[r2SCAN+U] MnCr(PO4)2 in P21/m: vibrational free energy (50 K) = 94 meV/atom, vibrational free energy (100 K) = 93 meV/atom, vibrational free energy (200 K) = 88 meV/atom, vibrational free energy (298 K) = 76 meV/atom, vibrational free energy (600 K) = 10 meV/atom, vibrational free energy (1000 K) = -129 meV/atom
[r2SCAN] Ga9O2S13Tl3 in P-6: vibrational free energy (50 K) = 40 meV/atom, vibrational free energy (100 K) = 35 meV/atom, vibrational free energy (200 K) = 15 meV/atom, vibrational free energy (298 K) = -15 meV/atom, vibrational free energy (600 K) = -147 meV/atom, vibrational free energy (1000 K) = -380 meV/atom
[r2SCAN+rVV10] BaGeSe3 in Cmce: vibrational free energy (50 K) = 23 meV/atom, vibrational free energy (100 K) = 16 meV/atom, vibrational free energy (200 K) = -11 meV/atom, vibrational free energy (298 K) = -49 meV/atom, vibrational free energy (600 K) = -210 meV/atom, vibrational free energy (1000 K) = -483 meV/atom
[r2SCAN] C4Sc3 in P4/mnc: vibrational free energy (50 K) = 82 meV/atom, vibrational free energy (100 K) = 82 meV/atom, vibrational free energy (200 K) = 75 meV/atom, vibrational free energy (298 K) = 62 meV/atom, vibrational free energy (600 K) = -11 meV/atom, vibrational free energy (1000 K) = -162 meV/atom
[r2SCAN] ZrNi4Sn in F-43m: vibrational free energy (50 K) = 31 meV/atom, vibrational free energy (100 K) = 27 meV/atom, vibrational free energy (200 K) = 8 meV/atom, vibrational free energy (298 K) = -23 meV/atom, vibrational free energy (600 K) = -158 meV/atom, vibrational free energy (1000 K) = -396 meV/atom
[r2SCAN] zinc-blende beryllium sulphide: vibrational free energy (50 K) = 75 meV/atom, vibrational free energy (100 K) = 75 meV/atom, vibrational free energy (200 K) = 69 meV/atom, vibrational free energy (298 K) = 57 meV/atom, vibrational free energy (600 K) = -13 meV/atom, vibrational free energy (1000 K) = -162 meV/atom
[r2SCAN+rVV10] ordered MgTe0.2Se0.8 in P3m1: vibrational free energy (50 K) = 33 meV/atom, vibrational free energy (100 K) = 29 meV/atom, vibrational free energy (200 K) = 9 meV/atom, vibrational free energy (298 K) = -21 meV/atom, vibrational free energy (600 K) = -155 meV/atom, vibrational free energy (1000 K) = -392 meV/atom
[r2SCAN] Be5Te3Se2 in I-4m2: vibrational free energy (50 K) = 54 meV/atom, vibrational free energy (100 K) = 52 meV/atom, vibrational free energy (200 K) = 38 meV/atom, vibrational free energy (298 K) = 17 meV/atom, vibrational free energy (600 K) = -87 meV/atom, vibrational free energy (1000 K) = -282 meV/atom
[r2SCAN+rVV10] lead(II) iodate (Pb(IO3)2) in Pbcn: vibrational free energy (50 K) = 58 meV/atom, vibrational free energy (100 K) = 54 meV/atom, vibrational free energy (200 K) = 40 meV/atom, vibrational free energy (298 K) = 17 meV/atom, vibrational free energy (600 K) = -91 meV/atom, vibrational free energy (1000 K) = -289 meV/atom
[r2SCAN] BaO7Si2Zn2 in Cmcm: vibrational free energy (50 K) = 78 meV/atom, vibrational free energy (100 K) = 76 meV/atom, vibrational free energy (200 K) = 65 meV/atom, vibrational free energy (298 K) = 48 meV/atom, vibrational free energy (600 K) = -39 meV/atom, vibrational free energy (1000 K) = -207 meV/atom
[r2SCAN] As2CaF2Fe2Sr in P4mm: vibrational free energy (50 K) = 35 meV/atom, vibrational free energy (100 K) = 32 meV/atom, vibrational free energy (200 K) = 16 meV/atom, vibrational free energy (298 K) = -10 meV/atom, vibrational free energy (600 K) = -133 meV/atom, vibrational free energy (1000 K) = -356 meV/atom
[r2SCAN] F12Hf3K2O in R-3m: vibrational free energy (50 K) = 52 meV/atom, vibrational free energy (100 K) = 50 meV/atom, vibrational free energy (200 K) = 38 meV/atom, vibrational free energy (298 K) = 17 meV/atom, vibrational free energy (600 K) = -85 meV/atom, vibrational free energy (1000 K) = -278 meV/atom
[r2SCAN] monoclinic BaCO3 in P21/m: vibrational free energy (50 K) = 93 meV/atom, vibrational free energy (100 K) = 90 meV/atom, vibrational free energy (200 K) = 77 meV/atom, vibrational free energy (298 K) = 57 meV/atom, vibrational free energy (600 K) = -36 meV/atom, vibrational free energy (1000 K) = -209 meV/atom
[r2SCAN] Ag2BaSn2 in I4/mmm: vibrational free energy (50 K) = 15 meV/atom, vibrational free energy (100 K) = 6 meV/atom, vibrational free energy (200 K) = -27 meV/atom, vibrational free energy (298 K) = -72 meV/atom, vibrational free energy (600 K) = -254 meV/atom, vibrational free energy (1000 K) = -555 meV/atom
[r2SCAN+rVV10] MgCdSn2P4 in I-4: vibrational free energy (50 K) = 40 meV/atom, vibrational free energy (100 K) = 36 meV/atom, vibrational free energy (200 K) = 19 meV/atom, vibrational free energy (298 K) = -7 meV/atom, vibrational free energy (600 K) = -130 meV/atom, vibrational free energy (1000 K) = -351 meV/atom
[r2SCAN+U] Cr2O8ScY in F222: vibrational free energy (50 K) = 70 meV/atom, vibrational free energy (100 K) = 68 meV/atom, vibrational free energy (200 K) = 59 meV/atom, vibrational free energy (298 K) = 42 meV/atom, vibrational free energy (600 K) = -44 meV/atom, vibrational free energy (1000 K) = -214 meV/atom
[r2SCAN] Al2CNb3 in P4132: vibrational free energy (50 K) = 54 meV/atom, vibrational free energy (100 K) = 52 meV/atom, vibrational free energy (200 K) = 43 meV/atom, vibrational free energy (298 K) = 24 meV/atom, vibrational free energy (600 K) = -72 meV/atom, vibrational free energy (1000 K) = -256 meV/atom
[r2SCAN] NaHSeO4 in P21/c: vibrational free energy (50 K) = 103 meV/atom, vibrational free energy (100 K) = 101 meV/atom, vibrational free energy (200 K) = 90 meV/atom, vibrational free energy (298 K) = 73 meV/atom, vibrational free energy (600 K) = -13 meV/atom, vibrational free energy (1000 K) = -177 meV/atom
[r2SCAN] Ca2GaPt2 in C2/c: vibrational free energy (50 K) = 25 meV/atom, vibrational free energy (100 K) = 19 meV/atom, vibrational free energy (200 K) = -4 meV/atom, vibrational free energy (298 K) = -38 meV/atom, vibrational free energy (600 K) = -187 meV/atom, vibrational free energy (1000 K) = -445 meV/atom
[r2SCAN] RbS2Sc in R-3m: vibrational free energy (50 K) = 34 meV/atom, vibrational free energy (100 K) = 30 meV/atom, vibrational free energy (200 K) = 13 meV/atom, vibrational free energy (298 K) = -16 meV/atom, vibrational free energy (600 K) = -145 meV/atom, vibrational free energy (1000 K) = -375 meV/atom
[r2SCAN+rVV10] HgCdTe2 in P-4m2: vibrational free energy (50 K) = 14 meV/atom, vibrational free energy (100 K) = 4 meV/atom, vibrational free energy (200 K) = -32 meV/atom, vibrational free energy (298 K) = -79 meV/atom, vibrational free energy (600 K) = -269 meV/atom, vibrational free energy (1000 K) = -581 meV/atom
[r2SCAN+U] gamma-cobalt metavanadate: vibrational free energy (50 K) = 75 meV/atom, vibrational free energy (100 K) = 74 meV/atom, vibrational free energy (200 K) = 67 meV/atom, vibrational free energy (298 K) = 52 meV/atom, vibrational free energy (600 K) = -26 meV/atom, vibrational free energy (1000 K) = -185 meV/atom
[r2SCAN] BZO (BaZrO3) in I4/mcm: vibrational free energy (50 K) = 52 meV/atom, vibrational free energy (100 K) = 49 meV/atom, vibrational free energy (200 K) = 36 meV/atom, vibrational free energy (298 K) = 13 meV/atom, vibrational free energy (600 K) = -94 meV/atom, vibrational free energy (1000 K) = -292 meV/atom
[r2SCAN] orthorhombic lithium orthothiostannate: vibrational free energy (50 K) = 44 meV/atom, vibrational free energy (100 K) = 42 meV/atom, vibrational free energy (200 K) = 28 meV/atom, vibrational free energy (298 K) = 5 meV/atom, vibrational free energy (600 K) = -107 meV/atom, vibrational free energy (1000 K) = -313 meV/atom
[r2SCAN+rVV10] KAlSiS4 in I-4: vibrational free energy (50 K) = 48 meV/atom, vibrational free energy (100 K) = 45 meV/atom, vibrational free energy (200 K) = 29 meV/atom, vibrational free energy (298 K) = 5 meV/atom, vibrational free energy (600 K) = -108 meV/atom, vibrational free energy (1000 K) = -315 meV/atom
[r2SCAN] Ag6F12P in R-3: vibrational free energy (50 K) = 43 meV/atom, vibrational free energy (100 K) = 37 meV/atom, vibrational free energy (200 K) = 15 meV/atom, vibrational free energy (298 K) = -17 meV/atom, vibrational free energy (600 K) = -153 meV/atom, vibrational free energy (1000 K) = -391 meV/atom
[r2SCAN+rVV10] C13H9CoNO5 in C2/c: vibrational free energy (50 K) = 191 meV/atom, vibrational free energy (100 K) = 190 meV/atom, vibrational free energy (200 K) = 184 meV/atom, vibrational free energy (298 K) = 175 meV/atom, vibrational free energy (600 K) = 127 meV/atom, vibrational free energy (1000 K) = 24 meV/atom
[r2SCAN+U] huanghoite-(Ce) (BaC2CeFO6): vibrational free energy (50 K) = 91 meV/atom, vibrational free energy (100 K) = 89 meV/atom, vibrational free energy (200 K) = 77 meV/atom, vibrational free energy (298 K) = 57 meV/atom, vibrational free energy (600 K) = -34 meV/atom, vibrational free energy (1000 K) = -205 meV/atom
[r2SCAN] orthorhombic MgGeN2 in Pna21: vibrational free energy (50 K) = 83 meV/atom, vibrational free energy (100 K) = 82 meV/atom, vibrational free energy (200 K) = 77 meV/atom, vibrational free energy (298 K) = 65 meV/atom, vibrational free energy (600 K) = -3 meV/atom, vibrational free energy (1000 K) = -146 meV/atom
[r2SCAN+U] γ-LiFeO2 in I41/amd: vibrational free energy (50 K) = 67 meV/atom, vibrational free energy (100 K) = 66 meV/atom, vibrational free energy (200 K) = 60 meV/atom, vibrational free energy (298 K) = 46 meV/atom, vibrational free energy (600 K) = -32 meV/atom, vibrational free energy (1000 K) = -190 meV/atom
[r2SCAN] BiInNi2Zr2 in I-42d: vibrational free energy (50 K) = 30 meV/atom, vibrational free energy (100 K) = 26 meV/atom, vibrational free energy (200 K) = 8 meV/atom, vibrational free energy (298 K) = -22 meV/atom, vibrational free energy (600 K) = -156 meV/atom, vibrational free energy (1000 K) = -394 meV/atom
[r2SCAN+rVV10] AgIn5Te8 in P-42m: vibrational free energy (50 K) = 17 meV/atom, vibrational free energy (100 K) = 9 meV/atom, vibrational free energy (200 K) = -23 meV/atom, vibrational free energy (298 K) = -66 meV/atom, vibrational free energy (600 K) = -242 meV/atom, vibrational free energy (1000 K) = -536 meV/atom